Experiment gives undoped KTaO3 (perovskite, Pm-3m) a band gap of 3.5 eV. When a lithium substitutional on tantalum (Li<sub>Ta</sub>) in perovskite KTaO<sub>3</sub> (1 in 8) is calculated with DFT (PBEsol), the calculated widest gap near the Fermi level is 1.896 eV and the calculated gap between filled and empty levels is 0.000 eV.